First-principles data

At the r²SCAN+rVV10 with HSE06 band edges level, N on the S site in CsPrS₂ [R3̄m, no. 166] (remark: further charges may be stable) shows a no. of unpaired electrons for defect charge +2 of 1, a no. of unpaired electrons for defect charge +1 of 0.00 and a no. of unpaired electrons for defect charge -1 of 0.00.
According to r²SCAN with HSE06 band edges, a Ga antisite on the Al site in Zn₃GaAlSe₆ [R3, no. 146] has a no. of unpaired electrons for defect charge +1 of 1 and a no. of unpaired electrons for defect charge 0 of 0.00.
At the r²SCAN with HSE06 band edges level, a S antisite on the Ge site in Ag₂BeGeS₄ [I4̄, no. 82] shows a no. of unpaired electrons for defect charge +2 of 0.00, a no. of unpaired electrons for defect charge +1 of 1, a no. of unpaired electrons for defect charge 0 of 0.00, a no. of unpaired electrons for defect charge -1 of 1 and a no. of unpaired electrons for defect charge -2 of 0.00.
According to r²SCAN with HSE06 band edges, Li vacancy in hexagonal Li2O2 [P63/mmc] (site 2c at 1/3 2/3 0.25) (remark: further charges may be stable) has a no. of unpaired electrons for defect charge 0 of 1 and a no. of unpaired electrons for defect charge -1 of 0.00.
At the r²SCAN+rVV10 with HSE06 band edges level, In on Cd's site in Ag2CdSiTe4 [I-42m] shows a no. of unpaired electrons for defect charge +1 of 0.00, a no. of unpaired electrons for defect charge 0 of 1 and a no. of unpaired electrons for defect charge -1 of 0.00.
At the r²SCAN with HSE06 band edges level, Zn on the In site in β-indium sulfide (site 8e at 0 0.25 0.2) shows a no. of unpaired electrons for defect charge +2 of 1, a no. of unpaired electrons for defect charge +1 of 0.00, a no. of unpaired electrons for defect charge 0 of 1 and a no. of unpaired electrons for defect charge -1 of 0.00.
According to r²SCAN+rVV10 with HSE06 band edges, a B vacancy defect in BaB₂Se₄ [Cc, no. 9] (site 4a at 0.31 0.14 0.59) has a no. of unpaired electrons for defect charge -1 of 0.00, a no. of unpaired electrons for defect charge -2 of 1 and a no. of unpaired electrons for defect charge -3 of 0.00.
According to r²SCAN with HSE06 band edges, Hf on the La site in lanthanum zirconate [C2/m, no. 12] has a no. of unpaired electrons for defect charge +1 of 0.00, a no. of unpaired electrons for defect charge 0 of 1 and a no. of unpaired electrons for defect charge -1 of 0.00.
At the r²SCAN with HSE06 band edges level, Ge on the P site in BaP₈ [P1̄, no. 2] (site 2i at 0.1 0.73 0.96) shows a no. of unpaired electrons for defect charge +1 of 0.00, a no. of unpaired electrons for defect charge 0 of 1 and a no. of unpaired electrons for defect charge -1 of 0.00.
At the r²SCAN with HSE06 band edges level, H in an interstitial position in AgBi₃O₂(PO₄)₂ [P1, no. 1] shows a no. of unpaired electrons for defect charge +1 of 0.00, a no. of unpaired electrons for defect charge 0 of 1 and a no. of unpaired electrons for defect charge -1 of 0.00.
According to r²SCAN+rVV10 with HSE06 band edges, interstitial As in Sr₄As₂O [I4/mmm, no. 139] has a no. of unpaired electrons for defect charge +1 of 0.00, a no. of unpaired electrons for defect charge 0 of 1 and a no. of unpaired electrons for defect charge -1 of 0.00.
At the r²SCAN+rVV10 with HSE06 band edges level, S on the O site in C₄H₂Cl₂N₄O₂ [C2/c, no. 15] (site 8f at 0.02 0.16 0.08) (remark: further charges may be stable) shows a no. of unpaired electrons for defect charge +1 of 1 and a no. of unpaired electrons for defect charge 0 of 0.00.
At the r²SCAN with HSE06 band edges level, C on the P site in Ba₃(BO₃)P [P6₃/mmc, no. 194] shows a no. of unpaired electrons for defect charge +2 of 3, a no. of unpaired electrons for defect charge +1 of 2, a no. of unpaired electrons for defect charge 0 of 1 and a no. of unpaired electrons for defect charge -1 of 0.00.
According to r²SCAN with HSE06 band edges, N on S's site in AgAlSeS [Cc] (remark: further charges may be stable) has a no. of unpaired electrons for defect charge 0 of 1 and a no. of unpaired electrons for defect charge -1 of 0.00.
At the r²SCAN with HSE06 band edges level, Eu on Ba's site in tetragonal BaTiO3 [P4mm] (remark: By its imaginary polar vibration the perfect crystal would distort at 0 K, and these numbers are for the undistorted form) shows a no. of unpaired electrons for defect charge +1 of 6, a no. of unpaired electrons for defect charge 0 of 7 and a no. of unpaired electrons for defect charge -1 of 8.
At the r²SCAN with HSE06 band edges level, Cl on the O site in CaAs₂O₆ [P3̄1m, no. 162] shows a no. of unpaired electrons for defect charge +1 of 0.00, a no. of unpaired electrons for defect charge 0 of 1 and a no. of unpaired electrons for defect charge -1 of 0.00.
According to r²SCAN with HSE06 band edges, Mg on the Na site in Na₃BP₂ [P2₁/c, no. 14] (site 4e at 0.26 0.71 0.18) (remark: further charges may be stable) has a no. of unpaired electrons for defect charge +1 of 0.00 and a no. of unpaired electrons for defect charge 0 of 1.
According to r²SCAN with HSE06 band edges, interstitial Se in rock-salt MgSe [Fm-3m] has a no. of unpaired electrons for defect charge +2 of 0.00, a no. of unpaired electrons for defect charge +1 of 1 and a no. of unpaired electrons for defect charge 0 of 0.00.
According to r²SCAN with HSE06 band edges, O on the P site in Ga₈As₇P [F4̄3m, no. 216] has a no. of unpaired electrons for defect charge +1 of 0.00, a no. of unpaired electrons for defect charge 0 of 1 and a no. of unpaired electrons for defect charge -1 of 0.00.
At the r²SCAN+rVV10 with HSE06 band edges level, a Te vacancy defect in indium monotelluride [R3̄m, no. 166] shows a no. of unpaired electrons for defect charge 0 of 0.00, a no. of unpaired electrons for defect charge -1 of 1 and a no. of unpaired electrons for defect charge -2 of 0.00.
According to r²SCAN with HSE06 band edges, F on O's site in AgMgAsO4 [I-4] has a no. of unpaired electrons for defect charge +1 of 0.00, a no. of unpaired electrons for defect charge 0 of 1 and a no. of unpaired electrons for defect charge -1 of 0.00.
At the r²SCAN with HSE06 band edges level, interstitial O in zircon-type cerium(IV) silicate shows a no. of unpaired electrons for defect charge +2 of 0.00, a no. of unpaired electrons for defect charge +1 of 1, a no. of unpaired electrons for defect charge 0 of 0.00 and a no. of unpaired electrons for defect charge -2 of 0.00.
According to r²SCAN with HSE06 band edges, Mg vacancy in Mg2SnGeP4 [I-4] (site 2a at 0 0 0) has a no. of unpaired electrons for defect charge +2 of 0.00, a no. of unpaired electrons for defect charge +1 of 1, a no. of unpaired electrons for defect charge 0 of 0.00, a no. of unpaired electrons for defect charge -1 of 1 and a no. of unpaired electrons for defect charge -2 of 0.00.
According to r²SCAN+rVV10 with HSE06 band edges, interstitial F in BaAgTeF [P4/nmm, no. 129] has a no. of unpaired electrons for defect charge 0 of 1 and a no. of unpaired electrons for defect charge -1 of 0.00.
At the r²SCAN with HSE06 band edges level, a B vacancy defect in boron carbide [Cm, no. 8] (site 2a at 0.69 0 0.81) (remark: further charges may be stable) shows a no. of unpaired electrons for defect charge +1 of 0.00, a no. of unpaired electrons for defect charge 0 of 1 and a no. of unpaired electrons for defect charge -1 of 0.00.
According to r²SCAN with HSE06 band edges, Cl on the O site in Ca₂Zr₃O₈ [C2/m, no. 12] (site 4i at 0.4 0 0.57) (remark: further charges may be stable) has a no. of unpaired electrons for defect charge +1 of 0.00 and a no. of unpaired electrons for defect charge 0 of 1.
According to r²SCAN with HSE06 band edges, interstitial S in Cd₃BeS₄ [I4̄2m, no. 121] has a no. of unpaired electrons for defect charge +2 of 0.00, a no. of unpaired electrons for defect charge +1 of 1 and a no. of unpaired electrons for defect charge 0 of 0.00.
According to r²SCAN with HSE06 band edges, O on the P site in RhSbP [P2₁/c, no. 14] has a no. of unpaired electrons for defect charge +1 of 0.00, a no. of unpaired electrons for defect charge 0 of 1 and a no. of unpaired electrons for defect charge -1 of 0.00.
At the r²SCAN+rVV10 with HSE06 band edges level, Se on the Br site in K₈At₅Br₃ [R3̄m, no. 166] (remark: further charges may be stable) shows a no. of unpaired electrons for defect charge 0 of 1 and a no. of unpaired electrons for defect charge -1 of 0.00.
At the r²SCAN with HSE06 band edges level, S on the F site in Zr(PO₄)F [C2/c, no. 15] (remark: further charges may be stable) shows a no. of unpaired electrons for defect charge +3 of 0.00, a no. of unpaired electrons for defect charge +2 of 1, a no. of unpaired electrons for defect charge +1 of 0.00, a no. of unpaired electrons for defect charge 0 of 1 and a no. of unpaired electrons for defect charge -1 of 0.00.
According to r²SCAN with HSE06 band edges, a Sr antisite on the In site in brownmillerite Sr₂In₂O₅ (site 4b at 0.25 0.56 0.03) (remark: further charges may be stable) has a no. of unpaired electrons for defect charge 0 of 1 and a no. of unpaired electrons for defect charge -1 of 0.00.
According to r²SCAN with HSE06 band edges, Li on Cd's site in MgCdO2 [Cm] (site 2a at 0.75 0 0.23) has a no. of unpaired electrons for defect charge +1 of 0.00, a no. of unpaired electrons for defect charge 0 of 1 and a no. of unpaired electrons for defect charge -1 of 0.00.